DFT results

[BLYP] Sc3BSn (space group Pm-3m), on the lattice of Sc3BPb: wavenumber of the lowest-lying optical phonon at the Brillouin zone centre (negative if imaginary) = 108.8 cm^-1
[MACE-MPA-0 (machine-learned potential)] ordered GaTe0.5S0.5 (space group P4/mmm): wavenumber of the lowest-lying optical phonon at the Brillouin zone centre (negative if imaginary) = -103.5 cm^-1
[SevenNet-l3i5 (machine-learned potential)] CaCdF4 (space group Cmmm): wavenumber of the lowest-lying optical phonon at the Brillouin zone centre (negative if imaginary) = 42.39 cm^-1
[DFT (PBE)] MgZn2O3 (space group Imm2), +3% biaxial strain in the (001) plane: wavenumber of the lowest-lying optical phonon at the Brillouin zone centre (negative if imaginary) = 125.6 cm^-1, orientationally averaged electronic relative permittivity ε_r,∞ = 4.171, mean long-wavelength refractive index = 2.042
[PET-MAD-S 1.6 (machine-learned potential)] alpha-Al2O3 (space group R-3c): wavenumber of the lowest-lying optical phonon at the Brillouin zone centre (negative if imaginary) = 302.6 cm^-1
[CHGNet 0.3.0 (machine-learned potential)] gamma-vanadium dihydride (space group Fm-3m): wavenumber of the lowest-lying optical phonon at the Brillouin zone centre (negative if imaginary) = 861.0 cm^-1
[MACE-MPA-0 (machine-learned potential)] YAlSi2O7 (space group C2/m): wavenumber of the lowest-lying optical phonon at the Brillouin zone centre (negative if imaginary) = 53.31 cm^-1
[PET-OMat-S+D3(BJ) (machine-learned potential)] calcium magnesium silicide (space group Pnma), +2.4% uniaxial strain along [001]: wavenumber of the lowest-lying optical phonon at the Brillouin zone centre (negative if imaginary) = 120.8 cm^-1